Calculated properties

Calculations on monoclinic AgAuSn2Te4 (space group P2/m) with r2SCAN+rVV10 yield an electrons per atom (filled shells, Sn 5p) of 2.1, an electrons per atom (filled shells, Te 5s) of 1.8, a band centre from the Fermi level (filled shells, Te 5s) of -11.46 eV, an electrons per atom (filled shells, Te 5p) of 4.3 and a band centre from the Fermi level (filled shells, Te 5p) of -3.10 eV. Calculations on rhombohedral PaHTeSe (space group R3m) with r2SCAN+rVV10 yield a field gradient Vzz (Te) of -0.38 ×10²¹ V/m², a field gradient's asymmetry (Te) of 0.00, a field gradient Vzz (Se) of 2.49 ×10²¹ V/m² and a field gradient's asymmetry (Se) of 0.00. With r²SCAN, we obtain for orthorhombic Hf3CoN (space group Cmcm) a states at Fermi level with spin-orbit coupling of 0.36 per eV per atom and a cohesive energy with spin-orbit coupling of 6.51 eV/atom. With r2SCAN+rVV10, we obtain for rhombohedral ThHTeI (space group R3m) a quadrupole coupling size (H) of 0.028 MHz, a highest NQR line (H) of 0.021 MHz, a field gradient Vzz (Te) of 4.16 ×10²¹ V/m², a field gradient's asymmetry (Te) of 0.00, a field gradient Vzz (I) of 5.85 ×10²¹ V/m² and a field gradient's asymmetry (I) of 0.00. With r²SCAN, we obtain for hexagonal Ti4SnGeC2 (space group P-6m2) a nearest neighbours (Ti–C) of 2.13 Å, a nearest neighbours (Ti–Ge) of 2.74 Å and a nearest neighbours (Ti–Sn) of 2.95 Å. Calculations on YScNiRu (space group F-43m) with r²SCAN yield an interband ε2 (0.5 eV) of 89, an interband ε2 (0.75 eV) of 65, an interband ε2 (1 eV) of 47, an interband ε2 (1.25 eV) of 26, an interband ε2 (1.5 eV) of 16 and an interband ε2 (2 eV) of 11. Calculations on tetragonal Mg2PdZn5 (space group I4/mmm) with r²SCAN yield a nearest neighbours (Mg–Pd) of 2.75 Å, a nearest neighbours (Mg–Zn) of 2.75 Å and a nearest neighbours (Zn–Zn) of 2.75 Å. Calculations on orthorhombic Pd5Au6 (space group Cmmm) with r²SCAN yield a mean interband ε2 from 800 to 2500 nm of 32. With r²SCAN, we obtain for orthorhombic DyRuB2 (space group Pnma) an elastic constant (C11) of 331 GPa, an elastic constant (C12) of 88.6 GPa, an elastic constant (C13) of 129 GPa, an elastic constant (C22) of 384 GPa, an elastic constant (C23) of 140 GPa and an elastic constant (C33) of 335 GPa. With r²SCAN, we obtain for trigonal Zr2CuAuGa2 (space group P3m1) an elastic constant (C11) of 244 GPa, an elastic constant (C12) of 109 GPa, an elastic constant (C13) of 81.4 GPa, an elastic constant (C33) of 191 GPa, an elastic constant (C44) of 88.9 GPa and an elastic constant (C14) of 9.4 GPa. Calculations on triclinic (C4H10O2N)Cl·H2O (space group P1) with r2SCAN+rVV10 yield an electrons per atom (filled shells, C 2p) of 2.7, a band centre from the valence band top (filled shells, C 2p) of -4.49 eV, an electrons per atom (filled shells, H 1s) of 0.6, a band centre from the valence band top (filled shells, H 1s) of -5.04 eV, an electrons per atom (filled shells, O 2p) of 4.6 and a band centre from the valence band top (filled shells, O 2p) of -3.26 eV. Calculations on orthorhombic CaIrGaAl (space group Cmc21) with r²SCAN yield an absorption of a small sphere in water (400 to 700 nm) of 24 μm²/μm³ and an absorption of a small sphere in water (700 to 1350 nm) of 6.0 μm²/μm³. Calculations on tetragonal BiCrSnO6 (space group P42nm) with HSE06 yield a sizes of the largest moments within atomic spheres (Cr) of 2.46 μB. Calculations on orthorhombic WCo2Rh (space group Cmcm) with r²SCAN yield a plasma frequency of 2.94 eV, a rms Fermi velocity of 2.89 ×10⁵ m/s, a resistivity times mean free path of 18.3 ×10⁻¹⁶ Ω m², a lowest plasma frequency of 2.79 eV, a highest plasma frequency of 3.08 eV and a resistivity times mean free path along best axis of 16.9 ×10⁻¹⁶ Ω m². With r²SCAN, we obtain for Y3Ga5O12 (space group Ia-3d) a gap slope with pressure of 38.1 meV/GPa, a computed gap slope with log volume of -6.69 eV, a computed least direct gap slope with log volume of -6.69 eV and a hydrostatic bulk modulus of 176 GPa. When Y3Ga5O12 (Ia-3d) is measured, the bulk modulus is 175 GPa (garnet, single crystal, from measured elastic constants, Brillouin scattering). Calculations on triclinic LaZr9O20 (space group P1) with r²SCAN yield a gap slope with pressure of -1.4 meV/GPa, a computed gap slope with log volume of 0.27 eV and a hydrostatic bulk modulus of 198 GPa.